- tmm adsorbed on Al-terminated RuAl(100), tmm: trimethylenemethane: r2SCAN+rVV10//rev-vdW-DF2 (remark: the same calculation in rev-vdW-DF2 missed its lab check) formation energy (against CH4(g) and H2(g)) 3.14 eV
- interfacial Ru in the Mo(110)/SiO2(0001) coincidence interface (crystalline SiO2, α-quartz structure, O-terminated), most compressed Mo site substituted (one solute per 1.19 nm²), 17:6 commensurate cells, misorientation 4.7°, SiO2 strains -0.9% and -4.3%: r2SCAN (remark: not checked against measurements; an idealized interface, with no sites tried inside the SiO2; the partner has distorted) segregation energy from a substitutional site in bulk Mo (negative if bound) -0.05 eV
- P + Ru system (two neutral atoms in free space), pair energy minus the sum of the isolated-atom energies, lowest state found: scalar-relativistic LDA (remark: not checked against measurements) interaction energy (1.1 Å apart) 56.98 eV, interaction energy (1.2 Å apart) 32.93 eV, interaction energy (1.3 Å apart) 17.98 eV, interaction energy (1.4 Å apart) 8.548 eV, interaction energy (1.5 Å apart) 2.566 eV, interaction energy (1.6 Å apart) -1.163 eV
- otherwise uncovered Si(001)-2×1 surface, one C atom buried just below the reacting site, reaction PH2* → PH* + H* (decomposition of an adsorbed fragment; the group's H moves to a surface Si atom that is three or more bonds from its site, and its P atom bonds to a surface Si atom that is two bonds from its site) at the two atoms of one dimer (Si-PH2 and Si-H), A = 2.36 nm² per surface cell: r2SCAN+rVV10 (remark: not checked against measurements; the initial surface has a lower form) reaction energy -1.49 eV, reaction energy (to the product, at the best site found) -1.54 eV
- gas-phase dissociative electron attachment e⁻ + Hf(NMe2)2(OiPr) → Hf(NMe2)2⁻ + OiPr: B2GP-PLYP-D3(BJ)//ωB97X-D3(BJ) (remark: not checked against measurements) thermochemical threshold energy at 0 K 5.18 eV
- an O vacancy near the interface of amorphous Al2O3 on amorphous InGaZnO4, 6.6 Å into the amorphous InGaZnO4 from interface 2, at a site bonded to 2 Ga + 1 In + 1 Zn: HSE06 (remark: one site in one model) net spin moment (charge state +2) 0.00 μB, shortest distance across the vacancy, Ga-Zn (charge state +2) 3.01 Å
- HF* dissociation to F* and H* on the Mo(110) surface: harmonic transition-state theory on optB88-vdW//rev-vdW-DF2 (remark: the same calculation in rev-vdW-DF2 missed its lab check on barriers) log10 of the forward rate constant in s⁻¹ (200 °C) 12.1, log10 of the forward rate constant in s⁻¹ (300 °C) 12.1, log10 of the forward rate constant in s⁻¹ (400 °C) 12.1, log10 of the backward rate constant in s⁻¹ (300 °C, per site at unit coverages) -2.1, log10 of the reaction probability per collision from the gas (300 °C) -0.1
- [Ta(C3H2O4)(OH)3(H2O)] species in an aqueous medium, distorted octahedral, singlet, ligand bound by 2 carboxyl O; ligand, in any protonation state: malonate: ωB97M-V/SMD//B3LYP-D4 with no outer waters intrinsic atomic orbital charge on Ta 2.01 e, intrinsic atomic orbital charge on the malonate ligand -1.18 e, intrinsic atomic orbital charge on the water ligand 0.19 e, mean intrinsic atomic orbital charge per hydroxide ligand -0.34 e, intrinsic atomic orbital charge on the most positive H 0.445 e
- 4-layer stack of H-MoTe2 in AbA BcB CbC BcB stacking, sites labeled bottom to top, uppercase for anions and lowercase for cations: HSE06 on r2SCAN+rVV10 geometries (remark: not checked against measurements) theoretical band gap 1.32 eV
- monoclinic P21/c ZrO2 co-doped with Ga (12.5%) and Nb (12.5%) on the cation sublattice, σ = 0, single SQS configuration, Zr24Ga4Nb4O64: r2SCAN+rVV10 effective coordination number of O 3.2, mean bond length of O 2.101 Å
- AlN(10-10) with 1 ML of OH on Al and 1 ML of H on N (1 ML = one per top-layer atom of that element), surface O atom (bonded to 2 H and Al; donating an H bond to Cl, donating an H bond to O; 0.1 Å above the adsorbate-free surface's top heavy atom) beside reacted SiCl4 (split into Cl3Si (on O) and Cl (with no bond to the surface)), surface coverage 1.08 nm⁻²: r2SCAN on r2SCAN+rVV10 geometries (remark: the surface is metastable, as it has a lower form; other products may be lower) Bader charge of O (ground state) -1.47 e, Bader charge of O (with the core hole, counting its charge) -0.90 e
- Fe + Au system (two neutral atoms in free space), lowest electronic state found, unrestricted calculation: scalar-relativistic r2SCAN net number of unpaired spins (0.8 Å apart) 3, net number of unpaired spins (0.9 Å apart) 3, net number of unpaired spins (1 Å apart) 3, net number of unpaired spins (1.1 Å apart) 3, net number of unpaired spins (1.2 Å apart) 3, net number of unpaired spins (1.3 Å apart) 3
- bare (111) surface of cubic bixbyite In2O3, Hf atom (in Cl3Hf; bonded to 3 Cl, and to 2 O of the surface) of the adsorbed product of the step HfCl4 → HfCl3* + Cl*, surface coverage 0.56 nm⁻²: r2SCAN+rVV10 (remark: the product may have lower forms) shortest bond length Hf-Cl 2.32 Å, longest bond length Hf-Cl 2.64 Å, shortest bond length Hf-O (to the surface) 1.98 Å, longest bond length Hf-O (to the surface) 2.11 Å, height above the adsorbate-free surface's top heavy atom 1.6 Å
- c-[C(CH2CH3)(SiH)CHCHCHCH] adsorbed on NiSi2(111) with Si termination: RPBE//rev-vdW-DF2 (remark: the same calculation in rev-vdW-DF2 missed its lab check) formation energy (against CH4(g), SiH4(g) and H2(g)) 8.26 eV
- AlN (wurtzite), Mg content 4.17% and Ge content 4.17% of cation sites, cell and ions relaxed to zero stress, one Al44Mg2Ge2N48 SQS cell, single ferroelectric domain: r2SCAN (remark: not checked against measurements) elastic constant C11 395 GPa, elastic constant C12 135 GPa, elastic constant C13 103 GPa, elastic constant C33 375 GPa, elastic constant C44 119 GPa
- F-passivated 2×1 Si(100) surface with each dimer atom capped by a single F, recoil ejection of SiF from the surface, single trajectory, recoil energy 8.553 eV, whole SiF group kicked along the outward surface normal, 3 Si–Si bonds to the surface, group's Si atom 1.51 Å below the topmost atom, 1.18 nm² cell, 0 K: r2SCAN molecular dynamics greatest force pulling the SiF back 4.66 eV/Å, rise of the SiF at the greatest force 1.11 Å, angle of its flight from the normal (as the SiF comes clear) 23 degrees, kinetic energy of its lateral motion (as the SiF comes clear) 0.16 eV, kinetic energy of its rotation and vibration (as the SiF comes clear) 0.16 eV, kinetic energy of the slab (as the SiF comes clear) 0.79 eV
- gas-phase reaction TiCl4 → TiCl3 + Cl: ωB97M(2)//PBE0-D3(BJ) bond dissociation enthalpy at 298 K 377.9 kJ/mol
- wurtzite GaN (P63mc), Fe on Ga's site next to a vacancy of N, charge +1, spin 5/2, about Cs symmetry, nucleus: Ga with 3 N at 1.93 to 1.94 Å, 3.21 Å from the atom with the most spin, mean of 2 alike: HSE06 (remark: the isotropic part lacks core polarization) isotropic ⁶⁹Ga hyperfine coupling a 20.1 MHz, axial ⁶⁹Ga hyperfine coupling b (A∥ = a + 2b) 2.11 MHz
- CrB-type NbB (Cmcm): optB88-vdW//rev-vdW-DF2 (remark: not checked against measurements) harmonic free energy of formation at 200 °C -0.731 eV/atom, harmonic free energy of formation at 300 °C -0.726 eV/atom, harmonic free energy of formation at 400 °C -0.722 eV/atom
- the gas-phase reaction Ru(vtms)(CO)4 → Ru(CO)4 + SiMe3(vinyl), vtms: vinyltrimethylsilane: a collision-limit estimate on ωB97M(2)//PBE0-D3(BJ) (remark: not checked against measurements) log10 of an upper bound on the high-pressure rate constant in s⁻¹ (200 °C) 4.3, log10 of an upper bound on the high-pressure rate constant in s⁻¹ (300 °C) 7.1, log10 of an upper bound on the high-pressure rate constant in s⁻¹ (400 °C) 9.0
- non-crystalline InGaZnO4 formed by cooling at 3 kelvin per picosecond, O atom (bonded to 1 In and 2 Ga at 1.84 to 2.28 Å), non-defective cell, melt-quench realization 5: HSE06 on r2SCAN geometries (remark: such values missed their lab check; a learned potential made the glass) quadrupole coupling C_Q of ¹⁷O 4.72 MHz
- conversion of aqueous [Hg(H2O)6]²⁺ to [Hg(C3H4N2)(OH)(H2O)]⁺ with uptake of one C3H3N2⁻ and loss of 4 H2O, ligand, in any protonation state: pyrazole: ωB97M-V/SMD//B3LYP-D4 with no outer waters (remark: this method missed its lab check; the method's mean absolute error on like measurements is 8.1 log units) log10 of the binding constant at 25 °C 27.5, standard Gibbs energy of reaction at 25 °C -157.2 kJ/mol
- amorphous In-Ga-Zn oxide (In:Ga:Zn = 4:1:1), Ga atom (bonded to 4 O at 1.81 to 1.88 Å) (the higher in coupling of 2 such), defect-free, quenched sample 2: HSE06 on r2SCAN geometries (remark: such values missed their lab check; a learned potential made the glass) quadrupole coupling C_Q of ⁷¹Ga 15.1 MHz
- gaseous SnI2, name: tin diiodide: ωB97M-V//ωB97X-D3(BJ) (remark: not checked against measurements) vertical ionization energy 8.86 eV, adiabatic ionization energy (the cation is rearranged) 8.74 eV, adiabatic electron affinity 1.94 eV
- rearranged surface-fluorinated m-HfO2(-111) slab bearing F, with a further 2 F substituted for each of 4.6 O atoms per nm², surface area of 1.31 nm² per cell: HSE06//r2SCAN+rVV10 (remark: a rebuilt layer, which a real surface needn't reach) shift of the vacuum level from the unmodified surface (against the potential deep in the slab) -0.33 eV
- Mg + Pt system (two neutral atoms in free space), lowest state found, classical two-body scattering using the repulsive portion of V(R), COM collision energy: scalar-relativistic CCSD(T) (remark: not checked against measurements; less sure, as one determinant describes the pair poorly) momentum-transfer cross section (at 100 eV) 3.85 Å², momentum-transfer cross section (at 300 eV) 2.35 Å²
- gas-phase dissociation HfCl2(NMe2)⁻ → HfCl2⁻ + NMe2: ωB97M-V//ωB97X-D3(BJ) (remark: not checked against measurements) dissociation energy at 0 K 3.53 eV
- SiGe (F-43m) with Pb on 3.12% of the Ge sites (7.3×10²⁰ cm⁻³), ordered alloy, periodic array of neutral dopants, at the undoped r2SCAN lattice, no spin-orbit coupling: TASK on r2SCAN geometries (remark: not checked against measurements) energy of the conduction valley at L relative to the band edge (undoped host) 0.541 eV, change on doping in the energy of the conduction valley at L relative to the band edge 0.009 eV
- fcc Rh(111)/NaCl-type TaC(001) (4 atomic layers)/fcc Rh(111) stack, layers given from bottom to top, coincidence supercell of 5:3:5 surface cells, strain ≤ 2.9%, close-packed directions rotated by 14° then 14° from one crystal to the next, both leads in the same orientation: RPBE (remark: the same calculation in r2SCAN missed its lab check; an idealized interface) work of adhesion (between the TaC and the upper Rh) 2.47 J/m²
- clean TiN(100) surface, RuO4 adsorbed on a full inhibitor layer of CF3COOH (bound by CF3COOH → C2O2F3* + ½ H2; 5.6 per nm²), less one molecule per cell,, 1.78 nm² periodic slab, gas held at 10 Pa: transition-state theory on rev-vdW-DF2//r2SCAN+rVV10 (remark: not checked against measurements; with estimated vibrations) log10 of the equilibrium fractional coverage by the intact molecule, ignoring reactions (250 °C) 0.0
- regular Hf-O bond near the interface of HfO2 on Si(001), 1.7 Å into the amorphous HfO2 from interface 1, the upper (001) face of Si against HfO2, total charge 0, reaction: among the atoms of Hf-O + H2, a step that breaks Si-O and H-H and forms Si-H, O-Hf and O-H: RPBE (remark: one path at one site in one model; a more direct path may be much lower; an end point may not be fully relaxed; more than one step, with one saddle converged; the path dips below its start; not checked against measurements) forward barrier 2.18 eV
- amorphous In-Zn oxide (In:Zn = 1:2), In atom (with a share of the trapped electrons; neighbours O at 2.15, 2.21, 2.24 and 2.62 Å; nearest metal Zn at 2.62 Å; 3.01 Å from the defect) at interstitial H (charge -1; as a hydroxyl; nearest metals Zn at 2.3 Å, Zn at 2.6 Å, Zn at 2.6 Å, Zn at 2.6 Å and Zn at 2.7 Å): r2SCAN ΔSCF (remark: not checked against measurements; a learned potential made the glass; it may ionize in a larger cell; metals trap two of the electrons, and in HSE06 such forms are almost never as stable as charge +1; without the cell's charged background, about 0.2 eV higher per unit of positive charge) core-level In 3d binding-energy shift (relative to its element's mean in the defect-free film) -0.34 eV